DFT (LDA) predicts that a Si<sub>2</sub>Sn(110) slab (No. 141) (5.2 Å film) has a mean distance to the nearest neighbour of 2.436 Å, a distance between the film's outermost nuclei of 3.316 Å and a shortest distance between two atoms of 2.318 Å.